Computed values

MgZrF6 in Cmcm by r2SCAN (remark: or more) -> electron mass in the heaviest direction 50 mₑ